compound; symmetry; method; excess enthalpy over a mechanical mixture of Cm Ga2S3 and Cm Ga2Se3 [meV atom⁻¹]
Ga2Se2S; No. 8; DFT-LDA; 7.550
Ga2SeS2; No. 8; DFT-LDA; 4.307